Simulation summary

formula  case  theory  remark  result
bare (111)-oriented copper surface  surface Cu atom (bonded to H and 9 Cu, and to Al of the adsorbate; 0.1 Å above the adsorbate-free surface's top heavy atom; one of 2 alike) beside intact adsorbed AlH3(NEtMe2), surface concentration Γ = 1.14 nm⁻²  RPBE ΔSCF on r2SCAN+rVV10 geometries  its lab check passed, but had no case like this; at best metastable, as a reacted form is lower  binding energy of the Cu 2p3/2 photoemission line (zero at the Fermi level, calibrated using one measured line) 933.25 eV; XPS chemical shift of Cu 2p3/2 from the substrate component 0.44 eV
amorphous indium-zinc oxide (2:1 In:Zn)  In atom (bonded to 5 O at 2.04 to 2.33 Å), defect-free, melt-quenched sample 3  LAK on r2SCAN geometries  such values missed their lab check, which had only other elements; a learned potential made the glass  ¹¹⁵In quadrupolar coupling constant C_Q -237 MHz
second transition state in the aqueous cleavage of the Si-H bond of Si-H at a corner of a ten-atom cage cut from silicon and capped with H, as on a (111) face (a cluster model of silicon) by water (helped by H3PO4)  3 further explicit waters, etchant at 1 mol/L, associative path; at this point: Si-H breaks and 2 H transfers  B3LYP-D4/C-PCM  -  length of the Si–H bond to the leaving group 1.725 Å; imaginary frequency magnitude 977 cm-1
an extra Mo atom in amorphous SiO2 of ordinary density, built by bond switching  charge +3, Fermi level at mid-gap, mean over cells' lowest sites  PBEsol on r2SCAN geometries  not checked against measurements; the glass is a bond-switching model  solution energy relative to bulk Mo 8.88 eV; incorporation energy relative to an isolated Mo atom 1.76 eV